Within DFT-PBE, NbTi (Pm-3m) is found to have a density of electronic states g(E) within roughly 0.2 eV on either side of the Fermi level of 1.955 states/eV per atom and an avg. Fermi velocity vF of 3.924 10⁵ m/s. Au2AgSn (P-6m2) (under biaxial strain of -2% in the (0001) plane) was studied in DFT-PBE, where its density of electronic states g(E) within roughly 0.2 eV on either side of the Fermi level equals 0.421 states/eV per atom.